Computed values

Within r2SCAN, MoMn4Ga [F-43m] is found to have a largest magnetic moment from the spin density integrated over an atomic sphere of 2.25 μ_B and a total energy of the lowest non-AM ordering minus that of the lowest AM ordering of -47 meV per magnetic atom.
Within r2SCAN, Mn2ZnC [P63/mmc] is found to have a real permittivity ε′ at 633 nm of 0.32 and an Im(ε) at 633 nm of 21.